Crystal	System	Theory	Remark	Result
α-cristobalite SiO$_2$(101) slab with single (Q3) silanols at a coverage of 4.9 nm⁻²	C atom (in a molecule with no bond to the surface; bonded to 2 H, C and S) of intact adsorbed BuSH, surface coverage 0.61 nm⁻²	PBEsol ΔSCF on r2SCAN+rVV10 geometries	its lab check passed, but had no case like this	core-level C 1s binding energy (from the vacuum level of the adsorbate-free surface, calibrated to one measured line) 290.99 eV
clean Ru(0001) surface	reaction HfCl4 → HfCl3* + Cl* at a full inhibitor layer of 1,3-dimethylimidazol-2-ylidene (bound by IMe → C5H7N2* + ½ H2; 3.8 per nm²), 1.57 nm² surface unit cell, gas-phase pressure of 10 Pa	transition-state theory on r2SCAN+rVV10	not checked against measurements; an unconfirmed saddle; the product can fall back, so it assumes a further step that takes 1 s; with estimated vibrations	log10 of the net rate per site in s⁻¹, ignoring competing reactions (150 °C) -21.2; log10 of the net rate per site in s⁻¹, ignoring competing reactions (250 °C) -19.6; log10 of the net rate per site in s⁻¹, ignoring competing reactions (350 °C) -18.6